With WC, we obtain for Sc3Rh3Ge2Si (space group P-62m) a near-Fermi-level density of states (DOS, window half-width ≈ 0.2 eV) of 0.392 states/eV per atom.
With PBEsol, we obtain for YbNi2Si2 (space group I4/mmm) a near-Fermi-level density of states (DOS, window half-width ≈ 0.2 eV) of 0.588 states/eV per atom.
With LDA, we obtain for YTiZr (space group P3m1) a near-Fermi-level density of states (DOS, window half-width ≈ 0.2 eV) of 1.577 states/eV per atom and an average Fermi velocity of 2.630 10⁵ m/s.
Calculations on Zn3AgCu2 (space group P4/mmm) with r2SCAN+SOC yield a near-Fermi-level density of states (DOS, window half-width ≈ 0.2 eV) of 0.237 states/eV per atom.
Calculations on ScGe2 (space group Cmcm) (+3.6% uniaxial strain along [001], other dimensions held) with PBEsol yield a near-Fermi-level density of states (DOS, window half-width ≈ 0.2 eV) of 0.387 states/eV per atom, a strain energy of 13.02 meV per atom and a σ_uniaxial (tensile > 0) of 6.245 GPa.
Calculations on TiPdPtGa (space group F-43m) with LDA yield a near-Fermi-level density of states (DOS, window half-width ≈ 0.2 eV) of 0.784 states/eV per atom and an average Fermi velocity of 3.085 10⁵ m/s.
With r²SCAN, we obtain for Pt2AuCu5 (space group I4/mmm) a near-Fermi-level density of states (DOS, window half-width ≈ 0.2 eV) of 0.322 states/eV per atom.
With r²SCAN, we obtain for Nb3P2 (space group P4/mbm) a near-Fermi-level density of states (DOS, window half-width ≈ 0.2 eV) of 0.621 states/eV per atom.